DFT results

self-trapped holes (a peroxide at charge +2) in amorphous In-Ga-Zn oxide (In:Ga:Zn = 1:1:4) | HSE06 (relaxed in HSE06) (remark: a learned potential made the glass; not checked against measurements, and a related check on crystals missed) | standard deviation over sites at the top of the valence band of the effective correlation energy U: 0.33 eV